Computed values

DFT (PBEsol) gives LaBe2Al (R3m) a formation energy of -0.08 eV per atom.
DFT (PBE) predicts that CaIn2Sn2 (Cmmm) has a formation energy of -0.28 eV per atom.
r2SCAN+rVV10 gives cubic silver orthophosphate a formation energy of -1.24 eV per atom. When it is measured, the formation enthalpy is -990 kJ/mol (cubic, 298 K).
HSE06 hybrid DFT predicts that InAl2N3 (Cmc21) has a formation energy of -0.97 eV per atom.
r2SCAN meta-GGA predicts that AuGa8 (R-3m) has a formation energy of 0.07 eV per atom.
r2SCAN meta-GGA predicts that Sr2AgZn3 (Imm2) has a formation energy of -0.25 eV per atom.
r2SCAN meta-GGA gives Ba2NbSbO6 (R3) a formation energy of -2.68 eV per atom.
r2SCAN meta-GGA predicts that Mg2Pt5Zn3 (Pmmm) has a formation energy of -0.74 eV per atom.
DFT (PBEsol) gives Y6Se5 (C2/m) a formation energy of -1.69 eV per atom.
r2SCAN meta-GGA predicts that CaPd5 (P6/mmm) has a formation energy of -0.37 eV per atom.
r2SCAN meta-GGA gives LiCaAlH6 (P312) a formation energy of -0.38 eV per atom.
r2SCAN+rVV10 predicts that BaCdSe2 (P3m1) has a formation energy of -1.41 eV per atom.
HSE06 hybrid DFT predicts that silver selenate (Fddd) has a formation energy of -0.49 eV per atom. Measurements on it find a formation enthalpy of -396 kJ/mol, or -0.5863 eV/atom (298.15 K).
r2SCAN meta-GGA gives LaBeGe (P-6m2) a formation energy of -0.69 eV per atom.
HSE06+D3 gives KCdSb (Pnma) a formation energy of -0.49 eV per atom.
BEEF-vdW gives PbInI3 (R-3) a formation energy of -0.62 eV per atom.
PBE0 predicts that alpha-quartz silicon dioxide has a formation energy of -2.93 eV per atom. As measured, SiO2 (P3221) has a formation enthalpy of -911 kJ/mol (α-quartz, 298 K).
r2SCAN+D4 predicts that beta-hafnium nitride iodide has a formation energy of -1.64 eV per atom.
r2SCAN meta-GGA gives BiPO4 (P3221) a formation energy of -2.08 eV per atom. Experimentally, BiPO4 (monoclinic, P21/c) has a formation enthalpy of -1173 kJ/mol.
r2SCAN+rVV10 predicts that Ag2TiCl6 (P-31m) has a formation energy of -1.34 eV per atom.
r2SCAN+rVV10 gives Tl4SiS4 (Cc) a formation energy of -0.63 eV per atom.
r2SCAN meta-GGA predicts that BaSrAu2Si2 (P-6m2) has a formation energy of -0.68 eV per atom.
r2SCAN meta-GGA gives NaCu2P2 (I4/mmm) a formation energy of -0.37 eV per atom.
r2SCAN meta-GGA predicts that LiCaPdH3 (P63/m) has a formation energy of -0.47 eV per atom.